Computed values

B3LYP-D4/C-PCM predicts that the aqueous cleavage of the Si-Cl bond of Si(SiH3)3-Cl (a cluster model of silicon after a halogen's etch) by HF2⁻ (no further explicit waters, etchant at 1 mol/L, associative path) (remark: this method missed its lab check; rough, as its top isn't a saddle; with so few waters the barrier may be far off) has a Gibbs energy rise at 25 °C (between the two points that set ωB97M-V's barrier) of 30.3 kJ/mol.
B3LYP-D4/C-PCM gives the oxidative attack of aqueous H$_2$O$_2$, together with HF, on the Ge–Si bond of the SiGe model cluster GeH$_3$-SiH$_3$ (multi-step oxidation pathway, 3 extra explicit waters, 1 mol L⁻¹ pre-associated etchant) (remark: this method missed its lab check; ωB97M-V's barriers for Ge and SiGe are far above those from measured etch rates) a Gibbs energy rise at 25 °C (between the two points that set ωB97M-V's barrier) of 122.0 kJ/mol.
B3LYP-D4/C-PCM predicts that Si(OH)$_3$-OSi(CH$_3$)$_3$ (cluster model of a silylated oxide or low-k film) undergoing Si-O bond cleavage by H$_3$PO$_4$ in water (with 3 extra explicit water molecules and 1 M etchant, via an associative route) (remark: this method missed its lab check) has a Gibbs energy rise at 25 °C (between the two points that set ωB97M-V's barrier) of 72.6 kJ/mol.
B3LYP-D4/C-PCM gives the wet chemical oxidation of the Ga-As bond in GaAs (cluster model Ga(OH)$_2$(H$_2$O)-AsH$_2$) by aqueous H$_2$O$_2$ (6 additional explicit water molecules, 1 M etchant, stepwise oxidation) (remark: this method missed its lab check; the metal has fewer neighbors than in many solids, so may react far more easily than its film; the metal may hold too few waters; ωB97M-V's barriers on metals are below measured ones) a Gibbs energy rise at 25 °C (between the two points that set ωB97M-V's barrier) of 91.5 kJ/mol.
B3LYP-D4/C-PCM predicts that Mo–O bond cleavage in MoO$_2$(OH)-OMoO$_2$OH (a cluster model of MoO$_3$) by H$_2$PO$_4$⁻ in aqueous solution (3 additional explicit water molecules, 1 M etchant, pathway in which the metal first binds the incoming group) (remark: this method missed its lab check; the metal has fewer neighbors than in many solids, so may react far more easily than its film; the metal may hold too few waters; ωB97M-V's barriers on metals are below measured ones; forms with a further bridge, which can be much lower, were left out) has a Gibbs energy rise at 25 °C (between the two points that set ωB97M-V's barrier) of 42.2 kJ/mol.
B3LYP-D4/C-PCM gives the wet chemical oxidation of the Si-Ge bond in SiGe (cluster model SiH$_2$(OH)-GeH$_3$) by aqueous H$_2$SO$_5$ (multi-step oxidation pathway, 3 extra explicit waters, 1 mol L⁻¹ pre-associated etchant) (remark: this method missed its lab check; a lower path may exist; ωB97M-V's barriers for Ge and SiGe are far above those from measured etch rates) a Gibbs energy rise at 25 °C (between the two points that set ωB97M-V's barrier) of 72.9 kJ/mol.
B3LYP-D4/C-PCM gives aqueous-phase scission of the germanium–oxygen bond in GeCl(OH)$_2$-OGeH$_3$ (a molecular model for GeO$_2$) by H$_3$PO$_4$ (with 3 extra explicit water molecules and 1 M etchant, via an associative route) (remark: this method missed its lab check) a Gibbs energy rise at 25 °C (between the two points that set ωB97M-V's barrier) of 23.9 kJ/mol.
B3LYP-D4/C-PCM predicts that the aqueous cleavage of the Si-Si bond of SiH2(SiH3)-SiH3 (a cluster model of silicon) by HF2⁻ (2 further explicit waters, etchant at 1 mol/L, associative path) (remark: this method missed its lab check) has a Gibbs energy rise at 25 °C (between the two points that set ωB97M-V's barrier) of 115.4 kJ/mol.
B3LYP-D4/C-PCM gives the aqueous Si-Si bond oxidation reaction Si(SiH$_3$)(OH)$_2$-SiH$_3$ + H$_2$O$_2$ (cluster model of silicon) (6 additional explicit water molecules, 1 M etchant, stepwise oxidation) (remark: this method missed its lab check) a Gibbs energy rise at 25 °C (between the two points that set ωB97M-V's barrier) of 79.8 kJ/mol.
B3LYP-D4/C-PCM predicts that oxidation of the Si-H bond of Si(SiH$_3$)$_2$(OH)-H by peracetic acid in HF-containing aqueous solution, Si(SiH$_3$)$_2$(OH)-H modelling Si (multi-step oxidation pathway, 3 extra explicit waters, 1 mol L⁻¹ pre-associated etchant) (remark: this method missed its lab check) has a Gibbs energy rise at 25 °C (between the two points that set ωB97M-V's barrier) of 84.5 kJ/mol.
B3LYP-D4/C-PCM gives the oxidative attack of ClO⁻ on the Si–Si bond of the SiHF$_2$–SiH$_3$ cluster model of Si in water (3 additional explicit water molecules, 1 M etchant, stepwise oxidation) (remark: this method missed its lab check; another path, with a much lower barrier, may be taken instead; a deeper minimum may come first, from which it would be higher; rough, as its top isn't a saddle; only the oxidant's O transfer was searched, and its Cl transfer may be much faster) a Gibbs energy rise at 25 °C (between the two points that set ωB97M-V's barrier) of 37.5 kJ/mol.
B3LYP-D4/C-PCM gives oxidation of the Si-H bond of SiH$_2$(GeH$_3$)-H (SiGe cluster model) by H$_2$O$_2$(aq) with HF(aq) (multi-step oxidation pathway, 3 extra explicit waters, 1 mol L⁻¹ pre-associated etchant) (remark: this method missed its lab check) a Gibbs energy rise at 25 °C (between the two points that set ωB97M-V's barrier) of 129.5 kJ/mol.
B3LYP-D4/C-PCM predicts that the scission of the Si-N bond of Si(NH$_2$)(OH)$_2$-N(SiH$_3$)$_2$ (a Si3N4 model cluster) by H$_2$F$_3$⁻ in aqueous solution (with 3 extra explicit water molecules and 1 M etchant, via an associative route) (remark: this method missed its lab check; probably overstates the barrier, as another protonated group would leave first; ωB97M-V's Si-N barriers are far below those from measured etch rates) has a Gibbs energy rise at 25 °C (between the two points that set ωB97M-V's barrier) of 27.6 kJ/mol.
B3LYP-D4/C-PCM gives the oxidative attack of aqueous H$_2$O$_2$, together with HCl, on the Ge–Si bond of the SiGe model cluster GeH$_3$-SiH$_3$ (3 extra explicit H2O, preassociated etchant at 1 mol/L, concerted oxidation) (remark: this method missed its lab check; ωB97M-V's barriers for Ge and SiGe are far above those from measured etch rates) a Gibbs energy rise at 25 °C (between the two points that set ωB97M-V's barrier) of 132.3 kJ/mol.
B3LYP-D4/C-PCM gives cleavage of the Sn–O bond between Sn(OH)$_3$ and OIn(OH)$_2$(H$_2$O) by OH⁻ in aqueous solution (cluster model, In/Ga/Zn/Sn oxide such as IGZO or ITO) (3 more waters included explicitly, 1 mol dm⁻³ etchant, proceeds by hydrolysis) (remark: this method missed its lab check; the metal has fewer neighbors than in many solids, so may react far more easily than its film; the metal may hold too few waters; ωB97M-V's barriers on metals are below measured ones; forms with a further bridge, which can be much lower, were left out) a Gibbs energy rise at 25 °C (between the two points that set ωB97M-V's barrier) of 44.8 kJ/mol.
B3LYP-D4/C-PCM predicts that the aqueous cleavage of the Si-O bond of Si(OH)3-OSi(OH)3 (a cluster model of SiO2) by HF (4 further explicit waters, etchant at 1 mol/L, associative path) (remark: this method missed its lab check) has a Gibbs energy rise at 25 °C (between the two points that set ωB97M-V's barrier) of 46.9 kJ/mol.